Calculated properties

At the GGA-PBEsol level, La2MgSiO6 (space group C2/m) (at the lattice parameters of MgLa2TiO6) shows a static dielectric constant of 36.

According to GGA-PBEsol, Al2PAs (space group P3m1) (+1.5% strain applied along the [0001] axis) has a static dielectric constant of 11.

According to GGA-PBEsol, In2CdS2Se2 (space group C2) (remark: doubtful) has a static dielectric constant of 11.

At the r²SCAN level, SnCaSr2Te3Se (space group Pm) shows a static dielectric constant of 20.

According to GGA-PBEsol, GaAlIn2Se4 (space group P1) (remark: doubtful) has a static dielectric constant of 27.

According to r²SCAN, IrLaH6 (space group R-3m) (+2.4% isotropic strain within the (11-20) plane) has a static dielectric constant of 32.

At the GGA-PBEsol level, VLi2KSe4 (space group I-42m) (remark: doubtful) shows a static dielectric constant of 13.

According to GGA-PBEsol, SnCdK2S4 (space group I-42m) (+1% isotropic strain within the (110) plane) has a static dielectric constant of 9.

At the r²SCAN level, Mg2CdS2Se (space group Imm2) shows a static dielectric constant of 7.

At the r²SCAN level, CsCaSbCl6 (space group P312) shows a static dielectric constant of 8.

According to r²SCAN, SrNa2GeI6 (space group R3) (at the lattice parameters of Na2SrSnI6) has a static dielectric constant of 18.

According to r²SCAN, In4S4TeSe (space group Imm2) has a static dielectric constant of 8.

According to r²SCAN, TaLaCa2O6 (space group R-3) (-1.6% isotropic strain within the (0001) plane) has a static dielectric constant of 28. When unstrained Ca(La0.5Ta0.5)O3 (alloy, perovskite, P21/c) is measured, the static permittivity is 23 (ceramic, microwave frequency).

At the r²SCAN level, Mg4SnGeO8 (space group F-43m) shows a static dielectric constant of 9.

According to GGA-PBEsol, Al2SrTe4 (space group P4/nbm) (-3% isotropic strain within the (110) plane) (remark: doubtful) has a static dielectric constant of 12.

At the r²SCAN+D3(BJ)-ATM level, elpasolite ScNaCs2Br6 shows a static dielectric constant of 8.